KAl₆ (No. 221) was studied in hybrid DFT (HSE06) (remark: without LO-TO splitting), where its top zone-centre optical mode equals 520 cm^-1.
In₇Te₁₀ (No. 155) was studied in r²SCANh, where its computed direct gap E_g,dir equals 1.895 eV.
Within hybrid DFT (HSE06), LiZrRhSn (No. 216) is found to have an average volume per atom of 16.5 A^3/atom.
YFe (P63/mmc) was studied in hybrid DFT (HSE06), where its computed band gap equals 0.00 eV.
SrCuO₂ (No. 65) was studied in DFT (PBEsol), where its average volume per atom equals 13.9 A^3/atom.
C₆H₁₂N₂PdS₄ (No. 2) was studied in r²SCAN+D3(BJ), where its average volume per atom equals 10.9 A^3/atom.
Au₇Al₃ (No. 12) was studied in MACE-MPA-0 (machine-learned potential), where its enthalpy of formation equals -0.26 eV atom⁻¹.
Within HSE06+D3(BJ), C₆H₁₀Cl₄N₄Ni (No. 2) (at the lattice parameters of C₆H₁₀Cl₄N₄Pt) is found to have a computed direct gap E_g,dir of 3.793 eV.
ε-bismuth sesquioxide was studied in DFT (PBEsol), where its reciprocal of the direction-averaged inverse hole effective mass equals 0.783 m₀.
Within mBJ, perovskite potassium metatantalate (under +2.25% shear between [110] and [001]) is found to have a computed band gap of 3.46 eV. When KTaO3 (Pm-3m) is measured, the band gap is 3.6 eV (n-type).
Within DFT (r2SCAN), Pb₄Fe₃O₈F (No. 123) (under 3 GPa) is found to have a lattice parameter a of 3.853 Å, a cell length c of 14.97 Å, a theoretical density of 8.542 g cm⁻³, a mean distance to the closest neighbouring atom of 2.152 Å and an average distance from the F site to its 22 nearest neighbors of 3.472 Å.
Within TM, Ru₄CuGa₅ (No. 123) (remark: doubtful: it includes the strain energy of another functional's geometry) is found to have an enthalpy of formation of -0.36 eV atom⁻¹.
Within r²SCAN+D3(BJ)-ATM, C₆H₉N₃S₂ (No. 4) (-1.2% (001) biaxial strain) is found to have an electron effective mass of 2.65 m₀.
AgZnInSe₃ (No. 8) was studied in DFT (PBEsol), where its average volume per atom equals 25.6 A^3/atom.
Within DFT (r2SCAN), HfWO₅ (No. 6) (+1% (001) biaxial strain) is found to have a maximum first-shell Hf–neighbour separation r_max of 2.216 Å and a relative change in the (001) interplanar spacing of -0.578 %.
B₂NP (No. 51) was studied in rev-vdW-DF2, where its average volume per atom equals 12.1 A^3/atom.
Within DFT (PBEsol), Al₄SbSe₃ (No. 139) (remark: without LO-TO splitting) is found to have a top zone-centre optical mode of 291 cm^-1.
Within vdW-DF-cx, TeAsBr (No. 12) is found to have an average volume per atom of 27.7 A^3/atom.
Within DFT (PBEsol), CaHfSiO₅ (No. 15) is found to have an electron effective mass of 0.52 m₀.
Within DFT (r2SCAN), LiSr₂RuO₆ (No. 87) is found to have a shear sound speed (polycrystalline) of 2.688 km/s and an elastic-constant Debye temperature T_D of 393.2 K.
Ti2Ru3Ni2Al3 (P4mm) was studied in DFT-LDA, where its electronic DOS in a window of about ±0.2 eV centered on the Fermi energy equals 0.378 states/eV per atom.
Within PET-OMAD-S (machine-learned potential), Ti₃Se₄Te₂ (No. 12) (remark: doubtful: it includes the strain energy of another functional's geometry) is found to have an enthalpy of formation of -1.00 eV atom⁻¹.
Within DD-RSH-CAM, ordered BBr₁.₅I₁.₅ (No. 6) (under 4 GPa) is found to have a computed direct gap E_g,dir of 4.328 eV.
Within hybrid DFT (HSE06), Cd₂Nb₂O₇ (cadmium niobate) (No. 12) (at the lattice parameters of Ca₂Nb₂O₇) is found to have a mean distance to the closest neighbouring atom of 1.932 Å and an average distance from the Cd site to its 6 nearest neighbors of 2.352 Å.